Calculated properties

Formula; Case; Functional; Remark; Shortest bond length Hf-O [Å]; Longest bond length Hf-O [Å]; Bond length Hf-N (to the adsorbate) [Å]
amorphous HfO₂ surface with OH at an areal density of 6.7 nm⁻²; "surface Hf atom (bonded to 6 O, and to N of the adsorbate; 3.2 Å below the adsorbate-free surface's top heavy atom) beside intact adsorbed HNEtMe, adsorbed at an areal density of 0.84/nm²"; r²SCAN+rVV10; one small patch, and a learned potential made the glass; 2.02; 2.27; 2.46